{"compound": "TiRuAl2", "space_group": "F-43m", "method": "PET-MAD-S 1.6 (machine-learned potential)", "average volume per atom [A^3/atom]": 14.4}
{"compound": "Rb2MnF5Br", "space_group": "I4mm", "method": "PBEsol+SOC", "max. atomic spin moment ms [μB]": 2.747, "maximum on-site orbital magnetic moment (absolute value) [μB]": 0.025}
{"compound": "BSiAsN4", "space_group": "R3", "system": "on the lattice of BSiPN4", "method": "HSE06+BSE", "Eb (lowest direct exciton) [eV]": 0.916, "first bright exciton energy EX [eV]": 5.328, "n_BSE(589 nm)": 2.030}
{"compound": "Ga3Al4P6As", "space_group": "R3m", "system": "on the lattice of Ga3Al4P6Sb", "method": "DFT-r2SCAN", "mean nearest-neighbour distance [angstrom]": 2.402, "average As-site bond length (4 nearest neighbors) [angstrom]": 2.451}